Simulation summary

formula & symmetry & system & method & remark & result \\
\hline
TiSi & Pnma & C at a vacancy trap on the Si sublattice, 7 Ti and 2 Si around C, counting the energy to form the vacancy, diamond as the C source, removed Si placed in a pure Si reservoir & PBEsol on rescaled r2SCAN geometries & not checked against measurements & solution energy E_sol excluding zero-point energy 2.11 eV \\
PF2 adsorbed on Ni/Si-terminated NiSi(010) (axes b < a < c) & - & - & optB88-vdW//rev-vdW-DF2 & the same calculation in rev-vdW-DF2 missed its lab check & E_form (ref. HF(g), PH3(g), H2(g)) -1.99 eV \\